Simulation summary

monoclinic hafnium vanadium carbide (Hf6VC7) (C2/m, No. 12), neutral Hf vacancy defect (Va(Hf)) (site 3 of 3), supercell size: 42 atoms | DFT (r2SCAN) | mean outward shift of the defect site's first shell of neighbours: 0.117 Å | largest shift of a host atom: 0.143 Å
rhombohedral Zn3Al2S5Se (R3, No. 146), neutral antisite Al on the Zn sublattice (Al(Zn)), supercell size: 33 atoms | DFT (r2SCAN) | mean outward shift of the defect site's first shell of neighbours: -0.053 Å | largest shift of a host atom: 0.074 Å
orthorhombic intermetallic La3Cu (Imm2, No. 44), neutral Cu vacancy defect (Vac(Cu)), supercell size: 36 atoms | DFT-PBEsol | mean outward shift of the defect site's first shell of neighbours: -0.071 Å | largest shift of a host atom: 0.131 Å
triclinic cobalt aluminum silicide (Co3AlSi5) (P-1, No. 2), neutral antisite Si on the Co sublattice (Si(Co)) (next to 1 Al and 7 Si), supercell size: 36 atoms | DFT (r2SCAN) | mean outward shift of the defect site's first shell of neighbours: 0.141 Å | largest shift of a host atom: 0.164 Å
hexagonal intermetallic BaPd2Al9 (P6/mmm, No. 191), neutral Al vacancy defect (Vac(Al)) (2-fold site), supercell size: 24 atoms | DFT (r2SCAN) | mean outward shift of the defect site's first shell of neighbours: -0.051 Å | largest shift of a host atom: 0.060 Å
trigonal HgZn5Se3Te3 (P3m1, No. 156), neutral Se vacancy defect (Vac(Se)) (site 3 of 3), supercell size: 36 atoms | hybrid DFT (HSE06) | mean outward shift of the defect site's first shell of neighbours: -0.364 Å | largest shift of a host atom: 0.650 Å
tetragonal intermetallic Pd9AuIn2 (P4/mmm, No. 123), neutral Pd vacancy defect (Vac(Pd)) (site 2 of 4), supercell size: 24 atoms | DFT (r2SCAN) | mean outward shift of the defect site's first shell of neighbours: -0.030 Å | largest shift of a host atom: 0.049 Å
tetragonal intermetallic Pd3Al (P4/mbm, No. 127), neutral Pd vacancy defect (Vac(Pd)) (site 2 of 3), supercell size: 32 atoms | DFT-PBEsol (remark: doubtful: a label or description may not fit the structure that was computed) | mean outward shift of the defect site's first shell of neighbours: -0.077 Å | largest shift of a host atom: 0.446 Å
monoclinic indium gallium antimonide (InGaSb2) (Pm, No. 6), neutral In vacancy defect (Vac(In)) (site 3 of 3), supercell size: 24 atoms | DFT (r2SCAN) | mean outward shift of the defect site's first shell of neighbours: -0.340 Å | largest shift of a host atom: 0.394 Å
Mg2AuAg (P4/mmm), neutral Au vacancy, 32-atom cell | DFT (r2SCAN) | mean outward shift of the defect site's first shell of neighbours: -0.015 Å | largest shift of a host atom: 0.042 Å
CaSnBr4 (C2/m), neutral Ca vacancy, 36-atom cell | r²SCAN+rVV10 | mean outward shift of the defect site's first shell of neighbours: 0.048 Å | largest shift of a host atom: 0.635 Å
TaWMo2S8 (Pm), neutral Mo-on-S antisite (site 5 of 8), 24-atom cell | r²SCAN+rVV10 | mean outward shift of the defect site's first shell of neighbours: -0.129 Å | largest shift of a host atom: 0.406 Å